DFT results

Crystal & System & Method & Remark & Result \\
\hline
gas-phase reaction MoO2(acac)2 + cyclo[NHSiH2NHSiH2] → MoO2(cyclo[NSiH2NHSiH2])(acac) + Hacac & second reactant: a molecular model of a silazane ring of two Si; surface modeled: silicon nitride; Hacac: acetylacetone (enol), acac: acetylacetonate & ωB97M-V//ωB97X-D3(BJ) (ωB97X-V for some structures) & - & Eckart-barrier tunneling enhancement factor at the highest saddle point at 100 °C 1; Eckart-barrier tunneling enhancement factor at the highest saddle point at 200 °C 1; Eckart-barrier tunneling enhancement factor at the highest saddle point at 300 °C 1; Eckart-barrier tunneling enhancement factor at the highest saddle point at 400 °C 1 \\
protolytic elimination of HF from Pt(CH$_{3}$O)$_{2}$F$_{4}$ + CH$_{3}$OH to form Pt(CH$_{3}$O)$_{3}$F$_{3}$ in the gas phase & - & ωB97M-V//ωB97X-D3(BJ) & - & Eckart-barrier tunneling enhancement factor at the highest saddle point at 100 °C 1; Eckart-barrier tunneling enhancement factor at the highest saddle point at 200 °C 1; Eckart-barrier tunneling enhancement factor at the highest saddle point at 300 °C 1; Eckart-barrier tunneling enhancement factor at the highest saddle point at 400 °C 1 \\
Ir(acac)(CO)$_{2}$ + HBr → IrH(acac)Br(CO)$_{2}$ (gas-phase oxidative addition) & acac: acetylacetonate & ωB97M-V//ωB97X-D3(BJ) & - & Eckart-barrier tunneling enhancement factor at the highest saddle point at 100 °C 1.2; Eckart-barrier tunneling enhancement factor at the highest saddle point at 200 °C 1.1; Eckart-barrier tunneling enhancement factor at the highest saddle point at 300 °C 1.1; Eckart-barrier tunneling enhancement factor at the highest saddle point at 400 °C 1 \\
silylation channel of the gas-phase GaF$_{3}$ + SiHCl$_{3}$ reaction leading to Ga(SiCl$_{3}$)F$_{2}$ + HF & - & ωB97M-V//ωB97X-D3(BJ) & - & Eckart-barrier tunneling enhancement factor at the highest saddle point at 100 °C 2.2; Eckart-barrier tunneling enhancement factor at the highest saddle point at 200 °C 1.6; Eckart-barrier tunneling enhancement factor at the highest saddle point at 300 °C 1.4; Eckart-barrier tunneling enhancement factor at the highest saddle point at 400 °C 1.3 \\
gas-phase reaction Hf(CH3)2Cp2 + HOSiH2OSiH2OH → Hf(OSiH2OSiH2OH)(CH3)2Cp + CpH & path: direct proton transfer from the second OH; second reactant: a molecular model of a pair of neighbouring silanols; surface modeled: silica & ωB97M-V//ωB97X-D3(BJ) & - & Eckart-barrier tunneling enhancement factor at the highest saddle point at 100 °C 3.2; Eckart-barrier tunneling enhancement factor at the highest saddle point at 200 °C 2; Eckart-barrier tunneling enhancement factor at the highest saddle point at 300 °C 1.6; Eckart-barrier tunneling enhancement factor at the highest saddle point at 400 °C 1.4 \\
the gas-phase silylation Ti(CH3)2Cp2 + SiH4 → Ti(SiH3)(CH3)Cp2 + CH4 & - & ωB97M-V//ωB97X-D3(BJ) & - & Eckart-barrier tunneling enhancement factor at the highest saddle point at 100 °C 1.4; Eckart-barrier tunneling enhancement factor at the highest saddle point at 200 °C 1.2; Eckart-barrier tunneling enhancement factor at the highest saddle point at 300 °C 1.2; Eckart-barrier tunneling enhancement factor at the highest saddle point at 400 °C 1.1 \\
the gas-phase silylation InF3 + SiH2Cl2 → In(SiHCl2)F2 + HF & - & ωB97M-V//ωB97X-D3(BJ) & - & Eckart-barrier tunneling enhancement factor at the highest saddle point at 100 °C 1.3; Eckart-barrier tunneling enhancement factor at the highest saddle point at 200 °C 1.2; Eckart-barrier tunneling enhancement factor at the highest saddle point at 300 °C 1.1; Eckart-barrier tunneling enhancement factor at the highest saddle point at 400 °C 1.1 \\
the gas-phase reaction RuCp2 + Si(OCH3)(OSiH3)3 → Ru(CH3O)Cp + Si(OSiH3)3(cyclo[CHCHCHCHCH]) & second reactant: a molecular model of a methoxy group; surface modeled: silica & ωB97M-V//ωB97X-D3(BJ) & another of the model's groups binds in the highest saddle, which may lie too low & Eckart-barrier tunneling enhancement factor at the highest saddle point at 100 °C 1; Eckart-barrier tunneling enhancement factor at the highest saddle point at 200 °C 1; Eckart-barrier tunneling enhancement factor at the highest saddle point at 300 °C 1; Eckart-barrier tunneling enhancement factor at the highest saddle point at 400 °C 1 \\
protolytic elimination of H$_{2}$ from GeH$_{2}$I$_{2}$ + HI to form GeHI$_{3}$ in the gas phase & - & ωB97M-V//ωB97X-D3(BJ) & - & Eckart-barrier tunneling enhancement factor at the highest saddle point at 100 °C 1.8; Eckart-barrier tunneling enhancement factor at the highest saddle point at 200 °C 1.4; Eckart-barrier tunneling enhancement factor at the highest saddle point at 300 °C 1.3; Eckart-barrier tunneling enhancement factor at the highest saddle point at 400 °C 1.2 \\
gas-phase oxygen transfer Ir(Me-amd)(CO) + N2O → IrO(Me-amd)(CO) + N2 & Me-amd: N,N'-dimethylacetamidinate & ωB97M-V//ωB97X-D3(BJ) & - & κ$_{Eck}$ at 100 °C for the highest TS along the path on the singlet PES 1; κ$_{Eck}$ at 200 °C for the highest TS along the path on the singlet PES 1; κ$_{Eck}$ at 300 °C for the highest TS along the path on the singlet PES 1; κ$_{Eck}$ at 400 °C for the highest TS along the path on the singlet PES 1 \\
vapor-phase conversion of WH$_{2}$Cl$_{3}$ and SiH$_{4}$ into WH$_{3}$Cl$_{2}$ and SiH$_{3}$Cl by exchange of ligands & - & ωB97M-V//ωB97X-D3(BJ) & - & Eckart-barrier tunneling enhancement factor at the highest saddle point at 100 °C 1; Eckart-barrier tunneling enhancement factor at the highest saddle point at 200 °C 1; Eckart-barrier tunneling enhancement factor at the highest saddle point at 300 °C 1; Eckart-barrier tunneling enhancement factor at the highest saddle point at 400 °C 1 \\
gas-phase protolysis TaH3Cp2 + CH3CH2OH → TaH3(CH3CH2O)Cp + CpH & - & ωB97M-V//ωB97X-D3(BJ) & - & Eckart-barrier tunneling enhancement factor at the highest saddle point at 100 °C 2.3; Eckart-barrier tunneling enhancement factor at the highest saddle point at 200 °C 1.6; Eckart-barrier tunneling enhancement factor at the highest saddle point at 300 °C 1.4; Eckart-barrier tunneling enhancement factor at the highest saddle point at 400 °C 1.3 \\